* w-indium nitride, K interstitial: DD-RSH-CAM + a hydrogenic model with r2SCAN's band mass (remark: an unsure finite-size correction; a lower state may be missing; this method missed its lab check) (+1/0) CTL above the VBM 0.68 eV, (+1/0) CTL below the CBM 0.00 eV
* alpha-alumina (space group R-3c), Ge-La pair (Ge_Al–La_Al), charge state +1: DFT (r2SCAN) (remark: such values missed their lab check) O 1s binding-energy shift from the defect-free crystal in the initial-state approximation (average of 3 atoms 1.6 Å from the defect center) 0.61 eV, O 1s binding-energy shift from the defect-free crystal in the initial-state approximation (average of 3 atoms 2.8 Å from the defect center) -0.03 eV, O 1s binding-energy shift from the defect-free crystal in the initial-state approximation (average of 3 atoms 3.0 Å from the defect center) 0.93 eV, O 1s binding-energy shift from the defect-free crystal in the initial-state approximation (average of 3 atoms 4.2 Å from the defect center) 0.60 eV